First-principles data

Compound; System; Method; Remark; Initial-state O 1s core-level shift (CLS) from the mean O binding energy in the defect-free film [eV]; ΔEB(O 1s, initial state) with respect to the same site in the defect-free cell [eV]
amorphous multicomponent oxide with In, Ga and Zn cations in a mole ratio of 4:1:1; "O atom (bonded to 2 In and 1 Ga; 3.69 Å from the defect) at an O vacancy (charge +2; the missing O was bonded to 2 In and 1 Ga; nearest metals In at 2.0 Å, Ga at 2.1 Å, In at 2.7 Å, Zn at 3.1 Å and Ga at 3.1 Å)"; r²SCAN; "not checked against measurements; a learned potential made the glass; without the cell's charged background, about 0.2 eV higher per unit of positive charge; with the core hole its sign may differ"; -0.09; 0.13
amorphous indium zinc oxide with an atomic In:Zn ratio of 2:1; "O atom (bonded to 1 In and 3 Zn; 3.26 Å from the defect) at an O vacancy with one H 3.7 Å away (charge -1; as H on metal; the missing O was bonded to 1 In and 2 Zn; the metals nearest to the vacant site are Zn at 1.7 Å, In at 1.8 Å, Zn at 1.8 Å, Zn at 3.0 Å and In at 3.4 Å)"; r²SCAN; "not checked against measurements; a learned potential made the glass; it may ionize in a larger cell; metals trap two of the electrons, and in HSE06 such forms are almost never as stable as charge +1; without the cell's charged background, about 0.2 eV higher per unit of positive charge; with the core hole its sign may differ"; 0.48; -0.04
amorphous In-Ga-Zn oxide (In:Ga:Zn = 2:3:1); "O atom (bonded to 1 In, 1 Ga and 1 Zn; 3.97 Å from the defect) at an O vacancy (charge 0; the missing O was bonded to 1 In and 2 Ga; nearest metals In at 1.3 Å, Ga at 1.8 Å, Ga at 2.4 Å, In at 3.3 Å and Zn at 3.5 Å)"; r²SCAN; "not checked against measurements; a learned potential made the glass; with the core hole its sign may differ"; -0.03; -0.03
amorphous multicomponent oxide with In, Ga and Zn cations in a mole ratio of 3:2:1; "O atom (bonded to 2 In, 1 Ga and 1 Zn; to 2 In and 1 Ga without the defect; 2.81 Å from the defect) at an O vacancy with one H 6.8 Å away (charge +1; as H on metal; the missing O was bonded to 2 In, 1 Ga and 1 Zn; the metals nearest to the vacant site are Zn at 1.9 Å, In at 1.9 Å, Ga at 2.3 Å, In at 2.5 Å and In at 3.4 Å)"; r²SCAN; "not checked against measurements; a learned potential made the glass; includes a lasting rearrangement of the glass; without the cell's charged background, about 0.2 eV higher per unit of positive charge; with the core hole its sign may differ"; 0.08; 0.33
amorphous indium gallium oxide with an atomic In:Ga ratio of 2:1; "O atom (neighbours Ga at 1.92 Å (which has 4 O), Ga at 2.02 Å (4 O), In at 2.32 Å (6 O), In at 2.41 Å (7 O); 2.63 Å from the defect) at an O vacancy with one H 4.4 Å away (charge +1; as H on metal; the missing O was bonded to 1 In and 2 Ga; the metals nearest to the vacant site are Ga at 2.1 Å, Ga at 2.5 Å, In at 2.7 Å, In at 3.1 Å and Ga at 3.2 Å)"; r²SCAN; "not checked against measurements; a learned potential made the glass; without the cell's charged background, about 0.2 eV higher per unit of positive charge; with the core hole its sign may differ"; 0.35; 1.19
amorphous indium gallium oxide with an atomic In:Ga ratio of 3:1; "O atom (bonded to 3 In; 2.74 Å from the defect) at an O vacancy holding one H (charge +1; as H on metal; the missing O was bonded to 3 In; nearest metals In at 2.2 Å, In at 2.5 Å, In at 2.6 Å, In at 2.8 Å and Ga at 3.0 Å)"; r²SCAN; "not checked against measurements; a learned potential made the glass; without the cell's charged background, about 0.2 eV higher per unit of positive charge; with the core hole its sign may differ"; -0.06; 0.23
amorphous indium gallium oxide with an atomic In:Ga ratio of 1:2; "O atom (bonded to 3 In and 1 Ga; 3.94 Å from the defect) at interstitial H (charge +1; as a hydroxyl; nearest metals Ga at 2.3 Å, In at 2.7 Å, Ga at 3.1 Å, In at 3.3 Å and Ga at 3.3 Å)"; r²SCAN; "not checked against measurements; a learned potential made the glass; without the cell's charged background, about 0.2 eV higher per unit of positive charge; with the core hole its sign may differ"; 0.34; 0.34
amorphous gallium zinc oxide with an atomic Ga:Zn ratio of 2:1; "O atom (bonded to 1 Ga and 3 Zn; to 1 Ga and 2 Zn without the defect; 2.82 Å from the defect) at an O vacancy holding one H (charge -1; as H on metal; the missing O was bonded to 3 Ga; nearest metals Ga at 1.5 Å, Ga at 1.7 Å, Ga at 2.1 Å, Zn at 3.6 Å and Ga at 3.6 Å)"; r²SCAN; "not checked against measurements; a learned potential made the glass; metals trap two of the electrons; without the cell's charged background, about 0.2 eV higher per unit of positive charge; with the core hole its sign may differ"; -0.12; 0.41
amorphous InGaZnO₄ with a low mass density of 5.53 g cm⁻³; "O atom (bonded to 2 In and 1 Ga; 3.54 Å from the defect) at interstitial H (charge +1; as a hydroxyl; nearest metals In at 2.7 Å, In at 2.8 Å, In at 3.0 Å, Ga at 3.2 Å and Ga at 3.3 Å)"; r²SCAN; "not checked against measurements; a learned potential made the glass; includes a lasting rearrangement of the glass; without the cell's charged background, about 0.2 eV higher per unit of positive charge; with the core hole its sign may differ"; -0.10; -0.41
amorphous indium gallium oxide with an atomic In:Ga ratio of 1:5; "O atom (bonded to 2 In and 2 Ga; 3.39 Å from the defect) at interstitial H (charge -1; as a hydroxyl; nearest metals Ga at 2.5 Å, Ga at 2.5 Å, Ga at 2.6 Å, Ga at 2.6 Å and Ga at 2.9 Å)"; r²SCAN; "not checked against measurements; a learned potential made the glass; metals trap two of the electrons, and in HSE06 such forms are almost never as stable as charge +1; includes a lasting rearrangement of the glass; without the cell's charged background, about 0.2 eV higher per unit of positive charge; with the core hole its sign may differ"; 0.54; -0.10
amorphous gallium zinc oxide with an atomic Ga:Zn ratio of 1:2; "O atom (bonded to 1 Ga and 3 Zn; 2.73 Å from the defect) at an O vacancy holding two H (charge 0; as two H on metals; the missing O was bonded to 1 Ga and 3 Zn; nearest metals Zn at 2.0 Å, Ga at 2.2 Å, Zn at 2.3 Å, Zn at 2.3 Å and Ga at 3.3 Å)"; r²SCAN; "not checked against measurements; a learned potential made the glass; with the core hole its sign may differ"; 0.22; 0.04
amorphous gallium zinc oxide with an atomic Ga:Zn ratio of 1:5; "O atom (bonded to 5 Zn; 2.00 Å from the defect) at an O vacancy (charge +2; the missing O was bonded to 4 Zn; nearest metals Zn at 1.9 Å, Zn at 2.0 Å, Zn at 2.3 Å, Zn at 2.4 Å and Ga at 2.9 Å)"; r²SCAN; "not checked against measurements; a learned potential made the glass; without the cell's charged background, about 0.2 eV higher per unit of positive charge; with the core hole its sign may differ"; 0.04; 0.32
amorphous gallium zinc oxide with an atomic Ga:Zn ratio of 1:1; "O atom (bonded to 3 Ga; 3.07 Å from the defect) at an O vacancy (charge 0; the missing O was bonded to 1 Ga and 3 Zn; nearest metals Zn at 1.6 Å, Ga at 1.6 Å, Zn at 1.8 Å, Ga at 3.0 Å and Zn at 3.0 Å)"; r²SCAN; "not checked against measurements; a learned potential made the glass; with the core hole its sign may differ"; 0.59; -0.22
amorphous indium gallium oxide with an atomic In:Ga ratio of 1:1; "O atom (bonded to 2 In and 1 Ga; 3.12 Å from the defect) at interstitial H (charge -1; as a hydroxyl; nearest metals Ga at 2.5 Å, In at 2.5 Å, In at 2.7 Å, In at 2.7 Å and In at 2.8 Å)"; r²SCAN; "not checked against measurements; a learned potential made the glass; it may ionize in a larger cell; metals trap two of the electrons, and in HSE06 such forms are almost never as stable as charge +1; includes a lasting rearrangement of the glass; without the cell's charged background, about 0.2 eV higher per unit of positive charge; with the core hole its sign may differ"; -0.06; 0.12
amorphous multicomponent oxide with In, Ga and Zn cations in a mole ratio of 1:4:1; "O atom (bonded to 3 Ga; 3.52 Å from the defect) at an O vacancy holding one H (charge -1; as H on metal; the missing O was bonded to 2 Ga and 1 Zn; nearest metals Ga at 1.3 Å, Ga at 1.7 Å, Zn at 2.1 Å, Ga at 3.0 Å and Ga at 3.5 Å)"; r²SCAN; "not checked against measurements; a learned potential made the glass; metals trap two of the electrons, and in HSE06 such forms are almost never as stable as charge +1; without the cell's charged background, about 0.2 eV higher per unit of positive charge; with the core hole its sign may differ"; 0.46; 0.00
amorphous Ga₂O₃; "O atom (bonded to 3 Ga; 2.72 Å from the defect) at an O vacancy (charge +2; the missing O was bonded to 3 Ga; nearest metals Ga at 2.0 Å, Ga at 2.2 Å, Ga at 2.6 Å, Ga at 3.1 Å and Ga at 3.4 Å)"; r²SCAN; "not checked against measurements; a learned potential made the glass; without the cell's charged background, about 0.2 eV higher per unit of positive charge; with the core hole its sign may differ"; 0.73; 0.41
amorphous In-Ga-Zn oxide (In:Ga:Zn = 1:3:2); "O atom (bonded to 2 Ga and 1 Zn; 2.78 Å from the defect) at an O vacancy holding two H (charge +2; as one H on metal and a hydroxyl; the missing O was bonded to 1 Ga and 3 Zn; nearest metals Zn at 1.8 Å, Zn at 1.9 Å, Ga at 2.2 Å, Zn at 2.9 Å and Ga at 3.3 Å)"; r²SCAN; "not checked against measurements; a learned potential made the glass; without the cell's charged background, about 0.2 eV higher per unit of positive charge; with the core hole its sign may differ"; 0.28; 0.06
amorphous gallium zinc oxide with an atomic Ga:Zn ratio of 5:1; "O atom (bonded to 2 Ga and 1 Zn; 3.21 Å from the defect) at an O vacancy (charge 0; the missing O was bonded to 3 Ga; nearest metals Ga at 1.5 Å, Ga at 1.6 Å, Ga at 2.8 Å, Ga at 3.1 Å and Ga at 3.7 Å)"; r²SCAN; "not checked against measurements; a learned potential made the glass; with the core hole its sign may differ"; 0.11; -0.13
amorphous indium zinc oxide with an atomic In:Zn ratio of 1:2; "O atom (bonded to 1 In and 3 Zn; 3.14 Å from the defect) at an O vacancy (charge 0; the missing O was bonded to 4 Zn; nearest metals Zn at 1.6 Å, Zn at 1.7 Å, Zn at 1.8 Å, Zn at 2.4 Å and Zn at 3.4 Å)"; r²SCAN; "not checked against measurements; a learned potential made the glass; with the core hole its sign may differ"; 0.14; -0.12
amorphous multicomponent oxide with In, Ga and Zn cations in a mole ratio of 2:1:3; "O atom (of a hydroxyl; neighbours Zn at 2.01 Å (which has 4 O), Zn at 2.05 Å (4 O), In at 2.42 Å (5 O); H at 0.997 Å; 1.0 Å from the defect) at an O vacancy holding two H (charge +2; as one H on metal and a hydroxyl; the missing O was bonded to 2 In and 2 Zn; nearest metals In at 2.1 Å, In at 2.2 Å, Zn at 2.6 Å, Zn at 3.1 Å and Zn at 3.2 Å)"; r²SCAN; "not checked against measurements; a learned potential made the glass; without the cell's charged background, about 0.2 eV higher per unit of positive charge; with the core hole its sign may differ"; 1.18; 1.33